Calculations on ordered Al$_{0.75}$In$_{0.25}$Se (Pm$\bar{3}$m) (+1.6% uniaxial strain along [110]) with HSE06 hybrid DFT yield an energy relative to the unstrained cell of 0.789 meV/atom and a uniaxial stress, positive in tension of 0.882 GPa. Calculations on Ba$_{2}$PdCuP$_{2}$ (Amm2) with HSE06 hybrid DFT yield a theoretical band gap of 0.00 eV. Calculations on Rb$_{2}$AuI (R3m) with PET-OMat-S (machine-learned potential) yield a lowest optical phonon at the zone centre (negative if imaginary) of 35.22 cm⁻¹. With r2SCAN meta-GGA, we obtain for ordered InP$_{0.25}$Sb$_{0.75}$ (P$\bar{4}$m2) (remark: doubtful: two programs disagree under PBEsol) a mean lattice thermal conductivity at 300 K of 10.59 W/(m K), a lattice thermal conductivity across the c axis at 300 K of 11.50 W/(m K), a lattice thermal conductivity along the c axis at 300 K of 8.765 W/(m K) and a mean lattice thermal conductivity at 300 K with a single isotope of each element of 10.63 W/(m K). With DFT-LDA, we obtain for Pt$_{3}$ZrS$_{5}$Te$_{3}$ (P3m1) (remark: doubtful: it includes the strain energy of another functional's geometry) an energy of formation of -0.64 eV per atom. Calculations on LiIn$_{2}$SbTe$_{2}$ (I$\bar{4}$m2) (+0.75% biaxial strain in the (110) plane) with HSE06 hybrid DFT yield a lattice constant a of 4.560 Å, a lattice constant c of 19.62 Å, a density of 4.994 g/cm³, a mean distance to the nearest neighbour of 2.793 Å, a shortest distance from Li to its first shell of neighbours of 2.769 Å and a longest distance from Li to its first shell of neighbours of 2.769 Å. With r²SCAN+D3(BJ)-ATM, we obtain for TiPd$_{2}$Sn (P4/mmm) a density of states within about 0.2 eV of the Fermi level of 0.321 states/eV per atom and a mean Fermi velocity of 5.569 10⁵ m/s. With r2SCAN meta-GGA, we obtain for Cd$_{4}$MgSe$_{2}$Te$_{3}$ (Imm2) a mean electron mass of 0.12 electron masses. With HSE06 hybrid DFT, we obtain for Mo2IrRh (P4/mmm) an elastic Debye temperature of 502.6 K. With PET-OMat-S+D3(BJ) (machine-learned potential), we obtain for chalcopyrite ZnGeN$_{2}$ (-0.5% biaxial strain in the (001) plane) an energy relative to the unstrained cell of 0.406 meV/atom and a mean in-plane stress, positive in tension of -1.155 GPa. With SOGGA, we obtain for VZr$_{2}$ (P6/mmm) a volume of 18.7 Å³ per atom. Calculations on Sc$_{5}$Au (C2/m) with r2SCAN meta-GGA yield a density of states within about 0.2 eV of the Fermi level of 1.284 states/eV per atom. Calculations on LaAu$_{4}$Sn (P6/mmm) with PET-OMat-S (machine-learned potential) yield an energy of formation of -0.52 eV per atom. With CAM-B3LYP, we obtain for InGa$_{3}$AlAs$_{2}$Sb$_{3}$ (Cm) a theoretical smallest direct gap of 3.361 eV. With r2SCAN meta-GGA, we obtain for MgZn2CdS3Se (Cm) a volume of 22.4 Å³ per atom. Calculations on ScAuTe$_{2}$ (R$\bar{3}$m) with PET-OMat-S (machine-learned potential) yield an energy of formation of -0.73 eV per atom. With SCAN, we obtain for RhCuGa$_{2}$ (I$\bar{4}$m2) (remark: doubtful: it includes the strain energy of another functional's geometry) an energy of formation of -0.41 eV per atom. Calculations on Zr$_{2}$VAuN (P4/mmm) with HSE06 hybrid DFT (remark: doubtful: it includes the strain energy of another functional's geometry) yield an energy of formation of -0.97 eV per atom. With TM, we obtain for Mg2Al5In (C222) a volume of 18.0 Å³ per atom. Calculations on Sc5In3N8 (R-3m) with r2SCAN meta-GGA yield a hole mass (harmonic mean over directions) of 0.422 m_e. Calculations on CoPt$_{3}$Al$_{4}$ (R3) with PBEsol+SOC yield a density of states within about 0.4 eV of the Fermi level of 0.539 states/eV per atom. Calculations on Sr$_{2}$SnSiO$_{6}$ (P2$_{1}$) with r2SCAN meta-GGA yield a density of 4.514 g/cm³, a mean distance to the nearest neighbour of 1.896 Å, a lattice constant a of 4.175 Å, a lattice constant b of 12.97 Å, a lattice constant c of 5.680 Å and a β of the conventional cell of 90.46 °. Calculations on AuCrO$_{2}$ (Cmcm) with r2SCAN meta-GGA yield a volume of 12.0 Å³ per atom. Calculations on LaYPd2 (Fm-3m) with GGA-PBEsol yield a bulk modulus of 87 GPa.